Calculated properties

Within mBEEF, BiNaSeTe (space group R3m, #160) is found to have a formation energy of -0.66 eV/atom.

AlAsO₄ (space group Cmmm, #65) was studied in SevenNet-0 (machine-learned potential), where its formation energy equals -1.99 eV/atom. Experiment gives AlAsO4 (P3121) a formation enthalpy of -1431.1 kJ/mol (298.15 K).

Within MS0, NbTaK₂O₆ (space group Imm2, #44) (remark: doubtful: it includes the strain energy of another functional's geometry) is found to have a formation energy of -2.76 eV/atom.

NiNbTi (space group I4mm, #107) was studied in AM05, where its formation energy equals -0.18 eV/atom.

pyrite-type MgSe₂ was studied in PET-OMat-S (machine-learned potential), where its formation energy equals -0.83 eV/atom.

Within WC, Sn₂Au₄SbBi (space group I4/mmm, #139) (remark: doubtful: it includes the strain energy of another functional's geometry) is found to have a formation energy of 0.04 eV/atom.

Within r2SCAN+SOC, TaTi₂C₂ (space group C2/c, #15) is found to have a formation energy of -0.86 eV/atom.

Within r²SCAN, Zr3InB (space group Pm-3m) is found to have a formation energy of -0.51 eV/atom.

Sn₂TiSe₆ (space group R-3, #148) was studied in DFT-LDA, where its formation energy equals -0.54 eV/atom.

CuScMg₂ (space group F-43m, #216) was studied in vdW-DF3-opt1, where its formation energy equals -0.08 eV/atom.

Within r2SCAN+D3(BJ), Al₃InAsSb₃ (space group Cm, #8) is found to have a formation energy of -0.27 eV/atom.

Within r2SCAN+SOC, PtLaSi₃ (space group I4mm, #107) is found to have a formation energy of -0.88 eV/atom.

Within mBEEF, HfTa2WO10 (space group P4mm) (remark: doubtful: it includes the strain energy of another functional's geometry) is found to have a formation energy of -2.92 eV/atom.

AgAu₃Cs₄ (space group Pmm2, #25) was studied in SCAN+rVV10 (remark: doubtful: it includes the strain energy of another functional's geometry), where its formation energy equals -0.29 eV/atom.

Within r2SCAN+rVV10, NiLaGe (space group I4₁md, #109) is found to have a formation energy of -0.77 eV/atom.

Zn₃AgLa₂ (space group P-6m2, #187) was studied in PBEsol+SOC (remark: doubtful: it includes the strain energy of another functional's geometry), where its formation energy equals -0.32 eV/atom.

Within GGA-PBEsol, AlGaCu₄TiSc (space group P4/mmm, #123) is found to have a formation energy of -0.37 eV/atom.

SnLa₄Se₃ (space group I4/mmm, #139) was studied in GGA-PBEsol, where its formation energy equals -1.72 eV/atom.

Within OFR2, Ag₅Pt₂ (space group C2/m, #12) (remark: doubtful: it includes the strain energy of another functional's geometry) is found to have a formation energy of 0.00 eV/atom.

ordered Zn₀.₇₅Cd₀.₂₅P₂ (space group P1, #1) was studied in SevenNet-0 (machine-learned potential), where its formation energy equals -0.23 eV/atom.

gamma-TaNO was studied in SevenNet-0+D3(BJ) (machine-learned potential), where its formation energy equals -1.95 eV/atom.

Within r2SCAN+rVV10, SnNi₂Rh (space group P4/mmm, #123) is found to have a formation energy of -0.21 eV/atom.

NbHfVC₃ (space group P-3m1, #164) was studied in GGA-PBEsol, where its formation energy equals -0.68 eV/atom.

LuYO₂H₂ (space group P-4m2, #115) was studied in MACE-MPA-0 (machine-learned potential), where its formation energy equals -2.44 eV/atom.

Within RPA@r2SCAN, WTa₅ (space group Cmmm, #65) is found to have a formation energy of -0.01 eV/atom.

Within GGA-PBEsol, Al₂RhPt (space group I-4m2, #119) is found to have a formation energy of -0.86 eV/atom.

Ga₂ZnLa (space group P4/mmm, #123) was studied in HSE, where its formation energy equals -0.42 eV/atom.

AlIrRuHf (space group F-43m, #216) was studied in WC, where its formation energy equals -0.92 eV/atom.

SnIn₂ZnAs₄ (space group I-42m, #121) was studied in SCAN (remark: doubtful: it includes the strain energy of another functional's geometry), where its formation energy equals -0.26 eV/atom.

Within DFT-LDA, Al₃InSc₂N₆ (space group Pm, #6) (remark: doubtful: it includes the strain energy of another functional's geometry) is found to have a formation energy of -1.51 eV/atom.

CsKNa2Se2 (space group P4mm) was studied in DFT-LDA (remark: doubtful: it includes the strain energy of another functional's geometry), where its formation energy equals -1.12 eV/atom.

Within PBEsol+D3, Al₂Ga₂S₂Te₃Se (space group P1, #1) is found to have a formation energy of -0.56 eV/atom.